We ran WC on Mg3Y6Cu2Ni in Cmmm (remark: doubtful: it includes the strain energy of another functional's geometry) and found that its energy of mixing ΔE_mix (reference states: MgY₂Cu and MgY₂Ni, both in space group P4/mmm) is -4.399 meV atom⁻¹.